DFT results

| Crystal | Space group | Functional | Result |
|---|---|---|---|
| Hf4NiCu | #97 | r2SCAN meta-GGA | net magnetic moment 0.00 μB per atom |
| Ca2Ni17 | #166 | r2SCAN meta-GGA | volume 12.4 Å³ per atom |